DFT-r2SCAN predicts that interstitial O in amorphous In-Ga-Zn oxide (In:Ga:Zn = 1:2:1) (charge -2, as an oxide ion, with O bonded to Ga at 1.82 Å, Ga at 1.95 Å, Zn at 2.06 Å) (remark: a learned potential made the glass) has a highest local vibrational mode frequency of the defect (harmonic, frozen host) of 662 cm^-1 and an atoms-in-molecules (AIM) charge on that oxygen atom of -1.31 e. LC-ωPBE-D3(BJ)/SMD//B3LYP-D4 predicts that Ga-N scission by HOAc (aqueous, GaN modeled as the cluster Ga(OH)₂(H₂O)-NHGa(OH)₂(H₂O)) (with 3 extra explicit water molecules and 1 M etchant, route where the new group first attaches to the metal) (remark: this method missed its lab check; the metal has fewer neighbors than in many solids, so may react far more easily than its film; the metal may hold too few waters; ωB97M-V's barriers on metals are below measured ones; forms with a further bridge, which can be much lower, were left out) has a Gibbs free energy barrier at 25 °C (largest rise from the reactants or any preceding minimum) of 48.9 kJ/mol and a base-10 logarithm of the per-bond Eyring rate in s⁻¹ at 25 °C and an etchant concentration of 1 mol L⁻¹ of 4.2. ωB97M-V//ωB97X-D3(BJ) gives the gas-phase dissociative electron attachment e⁻ + MnCl → Mn + Cl⁻ (remark: not checked against measurements) a 0 K thermochemical threshold energy of -0.26 eV. DFT-PBEsol predicts that anatase-type TiO₂ with Ce occupying 3 of the Ti sites in 8 formula units (space group P1, single quasi-random configuration, relaxed stress-free cell, referred to ideal anatase axes with a ≤ b) (remark: the same calculation in PBEsol on the r2SCAN+rVV10 structure missed its lab check; the anatase cell is probably only metastable; the anatase cell is partly reconstructed; functionals give different forms of the anatase cell) has an a-axis high-frequency permittivity ε∞ of 6.14, a bb component of the electronic dielectric tensor of 6.13 and an ε∞ (E ∥ c) of 5.93. DLPNO-CCSD(T)/CBS//B3LYP-D4 plus ωB97M-V/SMD solvation predicts that the aqueous cleavage of the B-N bond of B(OH)2-NHB(NH2)2 (a cluster model of boron nitride) by HF (3 extra explicit H2O, [etchant] = 1 M, associative pathway) (remark: this method missed its lab check) has a Gibbs free energy barrier at 25 °C (largest rise from the reactants or any preceding minimum) of 69.3 kJ/mol and a base-10 logarithm of the per-bond Eyring rate in s⁻¹ at 25 °C and an etchant concentration of 1 mol L⁻¹ of 0.7. DFT-HSE06 predicts that substitutional F at the O site in a-InGaZnO with In:Ga:Zn = 2:3:1 (O site, originally CN = 4 with r(O–Ga) = 1.94, 2.06 Å and r(O–In) = 2.23, 2.37 Å, EC − EF = 0, w.r.t. ½F₂ and ½O₂) (remark: a learned potential made the glass; not checked against measurements; one site in one model) has a defect formation energy E^f[X^q] for q = +1 of -0.83 eV and a defect formation energy E^f[X^q] for q = -1 of 0.80 eV. PBE0-D3(BJ)//ωB97X-D3(BJ) gives the gas-phase dissociative ionization e⁻ + AlCl3(py) → AlCl3⁺ + pyridine + 2 e⁻ (py: pyridine) (remark: not checked against measurements) a 0 K thermochemical threshold energy of 12.97 eV. r²SCAN+rVV10 predicts that the reaction O-H* + Si(nBu)(OH)3 → O-Si(nBu)(OH)2* + H2O (Si(nBu)(OH)3 = butyltrihydroxysilane) on non-crystalline SiO₂ with 4.1 surface OH groups per square nanometer (supercell area of 1.45 nm²) (remark: one patch of a glass that a learned potential made; the slab has a lower form) has a QTAIM charge of the reacting H atom at the transition state of 0.66 e and a QTAIM charge of the reacting Si atom at the transition state of 3.20 e. r²SCAN+rVV10 gives the reaction H(g) → H(surface) on initially bare diamond(100), with symmetric dimers (2×1), after adsorbing 11.9 H per nm² (1.01 nm² cell) (remark: this method missed its lab check on metals; r2SCAN+rVV10's magnetism here may be an artefact) a mean reaction energy between zero coverage and this coverage of -4.36 eV. r²SCAN+rVV10 predicts that a 6-atom Co cluster on Ag(111) (lowest heaped or upright form) has a r_min(Co-Co) within the cluster of 2.15 Å, a nearest-neighbor distance to a surface Ag atom of 2.60 Å, a cluster charge by Bader (QTAIM) partitioning of 0.63 e, a Hirshfeld-partitioned net spin moment on the supported cluster of 12.4 Bohr magnetons and a cluster/support interaction energy with the isolated cluster kept at its adsorbed geometry (positive for attraction) of 7.29 eV. rev-vdW-DF2 gives the Langmuir–Hinshelwood reaction between Mo(NH)F₂* and H* giving Mo(NH)F* and HF* on Mo/N-terminated beta-Mo₂N(001) (remark: this method puts whole depositions too far uphill) a ΔrE for separately adsorbed species of 1.36 eV. DD-r²SCAN + one-dimensional multiphonon theory with HSE06 coupling predicts that Li on Ga's site in wurtzite GaN (space group P63mc) (net spin 2 μB at charge 0 and 1 μB at charge -1) (remark: from an extrapolated curve; near or past the s-wave limit, so it only shows fast capture; such values missed their lab check badly, and real capture can be far faster) has a hole capture cross-section σp at room temperature via direct multiphonon emission, defect charge q = -1 before capture of 2.4e-13 cm².